[GGA-PBEsol] ordered In0.5Ga0.5Se, two-dimensional (2D) nanosheet, uniaxial strain ε_xx = +1.6%, x ∥ shortest lattice vector (remark: doubtful): electron affinity = 4.60 eV
[GGA-PBE] CrCl3 (chromium(III) chloride), two-dimensional (2D) nanosheet, lattice parameters set to CrBr3 values: electron affinity = 5.15 eV
[GGA-PBE] ordered In0.5Ga0.5S, two-dimensional (2D) nanosheet, +3% in-plane uniaxial strain perpendicular to the shortest lattice vector (remark: doubtful): electron affinity = 4.33 eV
[r²SCAN] PtS2 (platinum disulfide), two-dimensional (2D) nanosheet: electron affinity = 4.63 eV
[r²SCAN] ZrSSe, two-dimensional (2D) nanosheet, lattice parameters set to SnSSe values: electron affinity = 5.26 eV
[DFT-LDA] MoS2, sheet, +1.6% uniaxial strain in its plane, at right angles to a shortest lattice vector, other dimensions held: electron affinity = 4.28 eV
[GGA-PBEsol] CdNi2Cl6, two-dimensional (2D) nanosheet: electron affinity = 5.42 eV
[GGA-PBEsol] GaS, sheet, on the lattice of GaSe: electron affinity = 4.54 eV
[HSE06@PBE] WSSe, two-dimensional (2D) nanosheet, under an in-plane biaxial strain of +1.2% (remark: doubtful): electron affinity = 3.80 eV
[RPBE] CaBr2 (calcium bromide), two-dimensional (2D) nanosheet, lattice parameters set to PbBr2 values: electron affinity = 2.42 eV
[HSE06@PBE] ordered InSbS1.5TeSe0.5, two-dimensional (2D) nanosheet (remark: doubtful): electron affinity = 3.83 eV
[WC] ordered AlTe0.25Se0.5S0.25, two-dimensional (2D) nanosheet (remark: doubtful): electron affinity = 3.91 eV
[GGA-PBE] CdGeI6, two-dimensional (2D) nanosheet, under an in-plane biaxial strain of -0.8%: electron affinity = 5.67 eV
[GGA-PBEsol] InSbTe3, two-dimensional (2D) nanosheet, uniaxially strained by +2% along a shortest lattice vector, transverse dimensions unchanged (remark: doubtful): electron affinity = 4.49 eV
[HSE06@PBE] Sb2S3, sheet: electron affinity = 4.18 eV
[HSE] ordered PbS0.5Se0.5, two-dimensional (2D) nanosheet (remark: doubtful): electron affinity = 2.70 eV
[PBEsol+D3(BJ)] CuI (copper(I) iodide), two-dimensional (2D) nanosheet, -1.5% in-plane uniaxial strain perpendicular to the shortest lattice vector: electron affinity = 2.54 eV
[r²SCAN] ZnSnBr6, two-dimensional (2D) nanosheet, under an in-plane biaxial strain of +1%: electron affinity = 4.98 eV
[GGA-PBE] ZrTiS2Se2, sheet, +0.5% uniaxial strain along a shortest lattice vector: electron affinity = 5.44 eV
[GGA-PBEsol] WSeTe, sheet (remark: doubtful): electron affinity = 3.86 eV
[rSCAN] MoO3 (molybdenum trioxide), two-dimensional (2D) nanosheet, under an in-plane biaxial strain of +3%: electron affinity = 6.74 eV
[HSE] Sb2STe2, two-dimensional (2D) nanosheet, under an in-plane biaxial strain of -0.75% (remark: doubtful): electron affinity = 3.76 eV
[PBE+U] ordered Cd0.5Zn0.5I2, two-dimensional (2D) nanosheet: electron affinity = 3.86 eV
[PBE0@PBE] Zn2NCl, two-dimensional (2D) nanosheet (remark: doubtful): electron affinity = 3.02 eV
[GGA-PBEsol] CdCl2 (cadmium chloride), two-dimensional (2D) nanosheet: electron affinity = 3.90 eV
[HSE] BiSb3Se6, two-dimensional (2D) nanosheet: electron affinity = 4.75 eV
[MS2] MoTe2 (molybdenum ditelluride), two-dimensional (2D) nanosheet, under an in-plane biaxial strain of +0.5%: electron affinity = 3.83 eV
[GGA-PBEsol] ordered MoSe0.5Te1.5, two-dimensional (2D) nanosheet, uniaxial strain ε_xx = -1%, x ∥ shortest lattice vector (remark: doubtful): electron affinity = 3.96 eV
[GGA-PBE] ordered Cd0.5Zn0.5Cl2, two-dimensional (2D) nanosheet, under an in-plane biaxial strain of +2%: electron affinity = 4.02 eV
[HSE] AlI3 (aluminum iodide), two-dimensional (2D) nanosheet, under an in-plane biaxial strain of +2%: electron affinity = 3.55 eV
[GGA-PBEsol] PbO (lead(II) oxide), two-dimensional (2D) nanosheet: electron affinity = 2.05 eV
[optB88-vdW] SnSSe, two-dimensional (2D) nanosheet, uniaxial strain ε_xx = -2.4%, x ∥ shortest lattice vector (remark: doubtful): electron affinity = 6.00 eV